Calculated properties

We ran scalar-relativistic r2SCAN on an isolated Be⁰–Mg⁰ atom pair (lowest-energy electronic solution found, interaction potential in units of the bare nucleus–nucleus Coulomb energy) (remark: not checked against measurements) and found that its V(r)/[Z₁Z₂e²/(4πε₀r)] at a separation of 0.6 Å is 0.0881, its V(r)/[Z₁Z₂e²/(4πε₀r)] at a separation of 0.7 Å is 0.0631, its V(r)/[Z₁Z₂e²/(4πε₀r)] at a separation of 0.8 Å is 0.0469, its V(r)/[Z₁Z₂e²/(4πε₀r)] at a separation of 0.9 Å is 0.0363, its V(r)/[Z₁Z₂e²/(4πε₀r)] at a separation of 1 Å is 0.0292 and its V(r)/[Z₁Z₂e²/(4πε₀r)] at a separation of 1.1 Å is 0.0241.